Calculated properties

According to PBEsol+DMFT, Nb5V3C3N5 (P3m1) has a largest long-lived d-shell local moment in the paramagnetic state of 0.242 μB and a largest instantaneous d-shell moment m_inst of 1.741 μB.

According to PBEsol+DMFT, CuZnOS (P3m1) has a largest long-lived d-shell local moment in the paramagnetic state of 0.038 μB, a largest instantaneous d-shell moment m_inst of 0.543 μB and a mass enhancement factor of 1.038.

According to PBEsol+DMFT, a Cl-for-C substitution (Cl_C) in Ti3AlC (R-3m) (on 1 of 7 sublattice sites) has a largest long-lived d-shell local moment in the paramagnetic state of 0.199 μB and a largest instantaneous d-shell moment m_inst of 1.655 μB.

According to PBEsol+DMFT, Al substituting for Co in TiMnCo4 (F-43m) (1 in 16) has a largest long-lived d-shell local moment in the paramagnetic state of 3.620 μB and a largest instantaneous d-shell moment m_inst of 3.764 μB.

According to PBEsol+DMFT, TiTaO4 (P21/c) has a largest long-lived d-shell local moment in the paramagnetic state of 0.916 μB and a largest instantaneous d-shell moment m_inst of 1.342 μB.

According to PBEsol+DMFT, Co4Ni (Immm) has a largest long-lived d-shell local moment in the paramagnetic state of 0.800 μB, a largest instantaneous d-shell moment m_inst of 1.619 μB and a mass enhancement factor of 2.180.

At the PBEsol+DMFT level, Ni5Ge (Cmme) shows a largest long-lived d-shell local moment in the paramagnetic state of 0.226 μB, a largest instantaneous d-shell moment m_inst of 1.025 μB and a mass enhancement factor of 1.792.

At the PBEsol+DMFT level, Ba3YFe2O9 (P-3m1) shows a largest long-lived d-shell local moment in the paramagnetic state of 3.424 μB and a largest instantaneous d-shell moment m_inst of 3.628 μB.

According to PBEsol+DMFT, Co4InS8 (F-43m) has a largest long-lived d-shell local moment in the paramagnetic state of 0.141 μB and a largest instantaneous d-shell moment m_inst of 1.321 μB.

According to PBEsol+DMFT, Co2AlSi2 (C2/m) has a largest long-lived d-shell local moment in the paramagnetic state of 0.040 μB, a largest instantaneous d-shell moment m_inst of 1.284 μB and a mass enhancement factor of 1.185.

At the PBEsol+DMFT level, the (110) surface of Fe4Pt5 (I4/mmm) (5.7 Å film) shows a largest long-lived d-shell local moment in the paramagnetic state of 2.961 μB and a largest instantaneous d-shell moment m_inst of 3.065 μB.

At the PBEsol+DMFT level, the (010) surface of Fe5NiAl6 (Cmmm) (12.1 Å film) shows a largest long-lived d-shell local moment in the paramagnetic state of 1.659 μB, a largest instantaneous d-shell moment m_inst of 2.169 μB and a mass enhancement factor of 2.648.

At the PBEsol+DMFT level, MnSnSe4 (P-1) shows a largest long-lived d-shell local moment in the paramagnetic state of 3.220 μB and a largest instantaneous d-shell moment m_inst of 3.444 μB.

At the PBEsol+DMFT level, MnIr3Al2 (P-3m1) shows a largest long-lived d-shell local moment in the paramagnetic state of 3.674 μB and a largest instantaneous d-shell moment m_inst of 3.820 μB.

According to PBEsol+DMFT, As substituting for Ge in CoGaGe (Pnma) (25% As) has a largest long-lived d-shell local moment in the paramagnetic state of 0.136 μB and a largest instantaneous d-shell moment m_inst of 1.365 μB.

According to PBEsol+DMFT, a NiAl4(110) slab (I4/mmm) (d_slab = 3.9 Å) has a largest long-lived d-shell local moment in the paramagnetic state of 0.037 μB, a largest instantaneous d-shell moment m_inst of 0.927 μB and a mass enhancement factor of 1.048.

According to PBEsol+DMFT, a Br-for-Cl substitution (Br_Cl) (6-fold site) in Suzuki-type Li6FeCl8 (6.25% Br doping) has a largest long-lived d-shell local moment in the paramagnetic state of 3.868 μB and a largest instantaneous d-shell moment m_inst of 3.885 μB.

According to PBEsol+DMFT, Ni substituting for Si (site 1 of 2) in 4H-SiC (P63mc) (6.25% Ni) has a largest long-lived d-shell local moment in the paramagnetic state of 0.212 μB and a largest instantaneous d-shell moment m_inst of 1.153 μB.

At the PBEsol+DMFT level, KScRu2O6 (Imm2) shows a largest long-lived d-shell local moment in the paramagnetic state of 1.210 μB, a largest instantaneous d-shell moment m_inst of 1.881 μB and a mass enhancement factor of 2.479.

According to PBEsol+DMFT, an YScFe2CGe2(010) slab (Cm) (d_slab = 3.9 Å) has a largest long-lived d-shell local moment in the paramagnetic state of 0.481 μB, a largest instantaneous d-shell moment m_inst of 1.826 μB and a mass enhancement factor of 1.310.

At the PBEsol+DMFT level, Pd substituting for W in D019 WIr3 (P63/mmc) (1 in 6) shows a largest long-lived d-shell local moment in the paramagnetic state of 0.078 μB and a largest instantaneous d-shell moment m_inst of 0.805 μB.

According to PBEsol+DMFT, SrCaMnBiO6 (Cm) has a largest long-lived d-shell local moment in the paramagnetic state of 3.190 μB and a largest instantaneous d-shell moment m_inst of 3.388 μB.

According to PBEsol+DMFT, the (100) surface of SrRh2Sn2 (I4/mmm) (6.6 Å film) has a largest long-lived d-shell local moment in the paramagnetic state of 0.058 μB, a largest instantaneous d-shell moment m_inst of 1.148 μB and a mass enhancement factor of 1.074.

At the PBEsol+DMFT level, FeAuSb4 (P21/c) shows a largest long-lived d-shell local moment in the paramagnetic state of 0.390 μB, a largest instantaneous d-shell moment m_inst of 1.695 μB and a mass enhancement factor of 1.254.